compound & space group & functional & calculated DD-RSH-CAM minimum direct gap minus fundamental gap [eV] \\
\hline
ordered Cs1.5Rb0.5Te1.5S1.5 & P1, no. 1 & DD-RSH-CAM with spin-orbit coupling & 0.05 \\
thallium gallium oxide TlGaO2 & R32, no. 155 & DD-RSH-CAM with spin-orbit coupling & 0.22 \\
Br1 Cl2 Rb1 Zn1 & Pnma, no. 62 & DD-RSH-CAM with spin-orbit coupling & 0.00 \\
Ag1 Al3 O12 Si3 Tl2 & Cc, no. 9 & DD-RSH-CAM with spin-orbit coupling & 0.01 \\